Simulation summary

PET-MAD-S 1.6 (machine-learned potential) run on Hf3Se7TeZr (space group P3m1) (remark: doubtful: it includes the strain energy of another functional's geometry) finished: formation energy from the elements = -1.48 eV/atom
PBEsol run on Cd4STe4Zn (space group R3m) finished: Debye temperature ΘD from the average sound velocity = 178.3 K